First-principles data

| Crystal | Symmetry | Case | Theory | Remark | Result |
|---|---|---|---|---|---|
| Cs6H4IBr | C2/m | - | PBEsol | - | bulk modulus 9 GPa |
| Mn4Zn3GaGe4 | Amm2 | - | MACE-MPA-0 (machine-learned potential) | - | v_t (polycrystal) 2.344 km s⁻¹; Debye temperature from elastic wave velocities 316.7 K |
| RbIn4I5 | I4/m | +1.5% biaxial strain in the (001) plane | HSE06 | without LO-TO splitting | highest-frequency Γ mode without LO–TO splitting 99 cm⁻¹ |
| Cs2MgH4 | I4/mmm | - | r2SCAN-L | - | calculated lowest direct bandgap 3.620 eV |
| Sc2InN3 | Immm | -0.8% biaxial strain in the (010) plane | PBEsol | - | softest optical mode frequency at q = 0 (negative if unstable) 142.6 cm⁻¹; direction-averaged lattice contribution to the thermal conductivity at 300 K 15.10 W/mK; isotropic average of the lattice thermal conductivity tensor at 300 K in the absence of isotopic disorder 15.12 W/mK |
| GaAl2P3 | Imm2 | - | PBEsol | - | unit-cell edge length a 3.862 angstrom; b 11.58 angstrom; c-axis lattice parameter 5.458 angstrom; calculated density 2.946 g/cm³; ⟨d_NN⟩ 2.363 angstrom; distance from aluminum to the closest atom in its first coordination shell 2.365 angstrom |
| RbInS2 | I-4m2 | - | PET-OMAD-S (machine-learned potential) | without LO-TO splitting | highest-frequency Γ mode without LO–TO splitting 292 cm⁻¹ |
| Na2SrBiF | P4/mmm | - | PBEsol | - | calculated lowest direct bandgap 0.421 eV |
| pilsenite (Bi4Te3) | - | - | r²SCAN | - | softest optical mode frequency at q = 0 (negative if unstable) 19.90 cm⁻¹ |
| NaAg2AlCl6 | R3 | - | r2SCAN+SOC | - | average electron effective mass 0.37 m₀ |
| Au3InSb2 | I4/mmm | [100]–[001] shear strain: +5.4% | HSE06 | - | DOS near E_F (about ±0.2 eV) 0.318 states/eV per atom |
| MgPbSn4SeS5 | Pm | - | PBEsol | doubtful: the cell and its end members may not have kept one structure | ΔE_mix vs. P2/m MgPbSn4Se6 and P2/m MgPbSn4S6 3.004 meV atom⁻¹ |
| MgIn8 | I4/mmm | - | PBEsol | - | unit-cell edge length a 9.492 angstrom; c-axis lattice parameter 4.983 angstrom; calculated density 6.974 g/cm³; ⟨d_NN⟩ 3.154 angstrom |
| LiSnAs | P3m1 | - | rev-vdW-DF2 | - | DOS near E_F (about ±0.2 eV) 0.125 states/eV per atom; G_Hill 10.16 GPa; Hill-averaged Young's modulus 26.63 GPa; elastic stiffness coefficient c11 64.58 GPa; elastic stiffness coefficient c12 22.99 GPa; elastic stiffness coefficient c13 14.74 GPa |
| AlSiS3 | P-31m | - | HSE06+D3 | - | softest optical mode frequency at q = 0 (negative if unstable) 149.7 cm⁻¹ |
| HfIn2Ga | I-4m2 | - | PBEsol | - | ΔE_f -0.18 eV/atom |
| Ba2MgSe2Cl2 | I4/mmm | - | PBEsol | - | ΔE_f -1.98 eV/atom |
| ordered Mg1.5Zn0.5CuSi | P3m1 | - | r2SCAN+rVV10 | - | ΔE_f -0.01 eV/atom |
| ordered AgGaSe0.5S0.5Te | C2 | +0.5% equibiaxial strain in (001) | PBEsol | without LO-TO splitting | highest-frequency Γ mode without LO–TO splitting 310 cm⁻¹ |
| RbKAgNbO4 | I-4 | - | HSE06 | - | ΔE_f -1.88 eV/atom |
| Y2Sc2Ge2N | I4/mmm | - | r²SCAN | - | ΔE_f -1.36 eV/atom |
| MgHfCu2 | P4/mmm | - | PET-OMat-S (machine-learned potential) | - | ΔE_f -0.11 eV/atom |
| ordered Mg0.5Cd0.5Se0.75Te0.25 | Cm | - | PET-OMAD-S (machine-learned potential) | - | G_Hill 30.31 GPa; Hill-averaged Young's modulus 76.78 GPa; Poisson's ratio from the Hill-averaged bulk and shear moduli 0.267; aggregate compressional wave velocity V_P 4.041 km s⁻¹; v_t (polycrystal) 2.280 km s⁻¹; Debye temperature from elastic wave velocities 266.6 K |
| V2Al | Cmcm | +3% equibiaxial strain in (010) | r2SCAN+D3(BJ)-ATM | - | calculated bandgap 0.00 eV |
| Ba5Au2O8 | I4/mmm | - | r²SCAN | - | ΔE_f -2.12 eV/atom |
| Cs2SrH4 | I4/mmm | - | r²SCAN | - | calculated bandgap 3.27 eV |
| ordered Ge0.25Sn0.75Te0.75Se0.25 | Amm2 | - | PBEsol | - | volume 29.0 Å3/atom |
| PtTiCuAl | P42/mmc | - | PBEsol+DMFT | - | maximum long-time d-shell magnetic moment in the paramagnetic phase 0.588 Bohr magnetons; largest instantaneous d-electron local moment 1.716 Bohr magnetons; effective mass enhancement 1.685 |
| SrGeCl6 | Fm-3m | - | HISS | - | average electron effective mass 0.47 m₀ |
| Cu3Rh2Pt | P3m1 | lattice parameters set to Ru3Rh2Pt values | mBEEF | - | DOS near E_F (about ±0.2 eV) 0.878 states/eV per atom; electron spin polarization in an energy window around E_F -16.24 %; maximum local spin moment 0.528 Bohr magnetons |
| Sc3Os2Au | P4/mmm | - | r2SCAN+SOC | - | volume 17.3 Å3/atom |
| HfV3P2 | I4mm | +0.75% equibiaxial strain in (110) | MS-B86bl | - | DOS near E_F (about ±0.2 eV) 0.723 states/eV per atom; strain energy E_s 2.039 meV atom⁻¹; average of the two in-plane principal stresses (tension taken as positive) 3.308 GPa |